- TiAsCl (P3m1), +0.5% biaxial strain in the (0001) plane: PET-OMAD-S+D3(BJ) (machine-learned potential) (remark: without LO-TO splitting) highest optical phonon frequency at Γ 305 cm⁻¹